Calculated properties

Q: What does PET-OMat-S (machine-learned potential) give for Mg substituting for Ga (site 5 of 5) in Ga5AlSb6 in P1 (1 in 10)?
A: The substitution energy is 0.20 eV.

Q: What does PW91 give for the (111) surface of C in Fd-3m (10.3 Å film, hydrogen-capped)?
A: The ionization energy is 3.68 eV.

Task: estimate the HSE06 result for a freestanding sheet of rhombohedral SnSb2Se2Te2 in R3m, No. 160 (1-layer-thick film) (remark: doubtful).
Answer: ionization energy 5.24 eV

Task: estimate the PBEsol result for orthorhombic ordered NiGe0.5Si0.5 in Pmm2, No. 25.
Answer: density of states within about 0.2 eV of the Fermi level 0.323 states/eV per atom and mean Fermi velocity 5.717 10⁵ m/s

Q: What does SevenNet-l3i5 (machine-learned potential) give for the (100) surface of CrCS in Pmn21 (7.2 Å film)?
A: The surface energy is 0.74 J/m².

Task: estimate the HSE06@PBE result for a (11-20) film of Cd2PCl (about 9 Å thick (on the ordered crystal's own axes), with As for the outermost P).
Answer: computed smallest direct gap 1.592 eV

Task: estimate the PBE0@PBE result for tetragonal Cs2PdCl4 in P4/mmm, No. 123.
Answer: computed widest gap near the Fermi level 4.156 eV and computed gap between filled and empty levels 4.156 eV

Q: What does r2SCAN give for SnGe2SiO8 in Pm?
A: The hole mass (harmonic mean over directions) is 1.365 m_e.

Task: estimate the r2SCAN result for trigonal SnSi2Ge3 in P3m1, No. 156.
Answer: density of states within about 0.4 eV of the Fermi level 0.060 states/eV per atom

Task: estimate the LDA result for cubic perovskite CsPbI3.
Answer: electron effective mass 0.16 electron masses

Q: What does PBE give for a slab cut parallel to the (100) plane of LaCoSi (about 8 Å thick, orientation given in the ordered crystal's axes, with tin in place of the outermost silicon)?
A: The mean distance to the nearest neighbour is 2.514 Å, the height between the outermost atoms is 6.929 Å and the distance from a replaced site to the nearest atom of the rest of the film is 2.551 Å.

Task: estimate the RPBE result for the (11-20) surface of BeGeAs2 in R3m (7.6 Å film).
Answer: surface energy 0.65 J/m²

Task: estimate the PBE result for the monoclinic CdZn2SSe2(010) surface in Cm, No. 8 (d_slab = 8.1 Å).
Answer: mean distance to the nearest neighbour 2.394 Å, distance between the film's outermost nuclei 6.691 Å and shortest distance between two atoms 2.284 Å

Task: estimate the MACE-MPA-0 (machine-learned potential) result for trigonal SnGe2SeTe2 in P3m1, No. 156.
Answer: volume 28.7 Å³ per atom

Q: What does r2SCAN give for neutral Ti(Pt) (site 3 of 7) in monoclinic TiPt7Si8 in Pm, No. 6 (supercell of 32 atoms)?
A: The density of states within about 0.4 eV of the Fermi level is 0.327 states/eV per atom.

Q: What does PBEsol give for N(O) (site 2 of 2) in tetragonal SrTiO3 in P4/mmm, No. 123 (8.33% N doping, +1% biaxial strain in the (001) plane)?
A: The net spin moment of the cell is 1 μB and the largest spin moment on one atom is 0.409 μB.

Q: What does PBEsol give for the tetragonal NbNi2In(110) surface in P4/mmm, No. 123 (d_slab = 6.6 Å)?
A: The surface energy is 1.48 J/m².

Task: estimate the PET-OMat-S+D3(BJ) (machine-learned potential) result for a freestanding sheet of monoclinic ordered MoS1.5Se0.5 in P2_1/m, No. 11 (2 monolayers).
Answer: cleavage energy 0.53 J/m²

Task: estimate the LDA result for trigonal NbAlN2 in P-3m1, No. 164.
Answer: computed band gap 0.00 eV

Task: estimate the optB88-vdW result for Ti2TaRu3 in Cmmm.
Answer: computed band gap 0.00 eV

Task: estimate the optB86b-vdW result for Pb(Li) (next to 8 Li) in cubic Li3Sb in Fm-3m, No. 225 (doped with 16.7% lead).
Answer: computed widest gap near the Fermi level 0.335 eV and computed gap between filled and empty levels 0.000 eV
In experiments on undoped Li3Sb (β, Fm-3m), the band gap is 1.25 eV.

Task: estimate the PBE result for the (10-10) surface of Ga3ScAl2N6 in P31m (4.9 Å film).
Answer: mean distance to the nearest neighbour 1.866 Å, distance between the film's outermost nuclei 3.450 Å and shortest distance between two atoms 1.801 Å

Q: What does LDA give for the monoclinic ordered CoGe0.5Si0.5(001) surface in P2_1, No. 4 (d_slab = 4.5 Å) (remark: doubtful: it includes the strain energy of another functional's geometry)?
A: The surface energy is 2.30 J/m².

Task: estimate the r2SCAN result for a freestanding sheet of rhombohedral CuZnAsBr in R3m, No. 160 (4 monolayers).
Answer: density of states within about 0.2 eV of the Fermi level 0.238 states/eV per atom